Calculated properties

- Ba2NbO6Sc (space group Amm2), biaxially strained by -3% in the (010) plane: PET-OMat-S (machine-learned potential) strain energy per atom 22.61 meV atom⁻¹, average in-plane normal stress (+ tensile, − compressive) -8.712 GPa